Calculated properties

At the level of a collision-limit estimate on CCSD(T)//PBE0-D3(BJ), the gas-phase reaction IrF2 → IrF + F (remark: not checked against measurements; spin-orbit coupling is treated only roughly; the program warned about an electronic state) shows an upper bound on log10(k∞/s⁻¹) at 200 °C of -36.9, an upper bound on log10(k∞/s⁻¹) at 300 °C of -27.6 and an upper bound on log10(k∞/s⁻¹) at 400 °C of -21.0.
According to a collision-limit estimate on ωB97M-V//PBE0-D3(BJ), the gas-phase reaction LaCp2(NH2) → LaCp2 + NH2 (remark: not checked against measurements) has an upper bound on log10(k∞/s⁻¹) at 200 °C of -26.8, an upper bound on log10(k∞/s⁻¹) at 300 °C of -19.1 and an upper bound on log10(k∞/s⁻¹) at 400 °C of -13.6.
According to a collision-limit estimate on ωB97M-V//PBE0-D3(BJ), the gas-phase reaction IrCp(CO)(NCMe) → IrCp(CO) + MeCN (NCMe: acetonitrile) (remark: not checked against measurements; a ground state's spin is unsure) has an upper bound on log10(k∞/s⁻¹) at 200 °C of 2.2.
At the level of a collision-limit estimate on CCSD(T)//PBE0-D3(BJ), the gas-phase reaction Ni(Me-amd)2 → Ni(Me-amd) + Me-amd (Me-amd: N,N'-dimethylacetamidinato) (remark: not checked against measurements; the program warned about an electronic state) shows an upper bound on log10(k∞/s⁻¹) at 200 °C of -22.3, an upper bound on log10(k∞/s⁻¹) at 300 °C of -14.8 and an upper bound on log10(k∞/s⁻¹) at 400 °C of -9.4.
At the level of a collision-limit estimate on CCSD(T)//PBE0-D3(BJ), the gas-phase reaction Cu(NEt2) → Cu + NEt2 (remark: not checked against measurements; the program warned about an electronic state) shows an upper bound on log10(k∞/s⁻¹) at 200 °C of -7.6, an upper bound on log10(k∞/s⁻¹) at 300 °C of -3.5 and an upper bound on log10(k∞/s⁻¹) at 400 °C of -0.5.
According to a collision-limit estimate on CCSD(T)//PBE0-D3(BJ), the gas-phase reaction Fe(CO)4(CNMe) → Fe(CO)4 + CNMe (CNMe: methyl isocyanide) (remark: not checked against measurements; a ground state's spin is unsure; a large T1 diagnostic) has an upper bound on log10(k∞/s⁻¹) at 300 °C of -0.2 and an upper bound on log10(k∞/s⁻¹) at 400 °C of 2.7.
At the level of a collision-limit estimate on PBE0-D3(BJ), the gas-phase reaction In(NMe2)3 → In(NMe2)2 + NMe2 (remark: not checked against measurements) shows an upper bound on log10(k∞/s⁻¹) at 200 °C of -2.5 and an upper bound on log10(k∞/s⁻¹) at 300 °C of 1.5.
According to a collision-limit estimate on r2SCAN-D4//PBE0-D3(BJ), the gas-phase reaction MoCl4(NCMe)2 → MoCl4(NCMe) + MeCN (NCMe: acetonitrile) (remark: not checked against measurements) has an upper bound on log10(k∞/s⁻¹) at 200 °C of 12.0.
According to a collision-limit estimate on CCSD(T)//PBE0-D3(BJ), the gas-phase reaction VCl3(NMe2) → VCl3 + NMe2 (remark: not checked against measurements; the program warned about an electronic state) has an upper bound on log10(k∞/s⁻¹) at 200 °C of -12.8, an upper bound on log10(k∞/s⁻¹) at 300 °C of -7.2 and an upper bound on log10(k∞/s⁻¹) at 400 °C of -3.3.
According to a collision-limit estimate on CCSD(T)//PBE0-D3(BJ), the gas-phase reaction Ti(C5Me5)(OMe)3 → Ti(OMe)3 + C5Me5 (remark: not checked against measurements) has an upper bound on log10(k∞/s⁻¹) at 200 °C of -13.0, an upper bound on log10(k∞/s⁻¹) at 300 °C of -7.1 and an upper bound on log10(k∞/s⁻¹) at 400 °C of -2.9.
According to a collision-limit estimate on CCSD(T)//PBE0-D3(BJ), the gas-phase reaction V(SiH3)Cl3 → VCl3 + SiH3 (remark: not checked against measurements; the program warned about an electronic state) has an upper bound on log10(k∞/s⁻¹) at 200 °C of 1.7, an upper bound on log10(k∞/s⁻¹) at 300 °C of 4.6 and an upper bound on log10(k∞/s⁻¹) at 400 °C of 6.6.